Computed values

ReSTe (F-43m), As substituting for S, 25% As by PW91 → calculated energy separation between the highest filled and lowest empty states 0.000 eV
MgH₄ZnO₄ (#10), atomically thin sheet, 2-layer-thick film by PBE+D3(BJ) → VBM depth below vacuum 3.83 eV
KBr (potassium bromide) (#221), neutral potassium vacancy (V_K), 32-atom supercell, K-rich conditions by LDA (remark: doubtful: it includes the strain energy of another functional's geometry) → E_form 4.44 eV
LiMnF3 (P6322), neutral Cu interstitial, 30-atom cell by PBE (remark: not the ground state) → net spin magnetic moment per cell 29.07 μB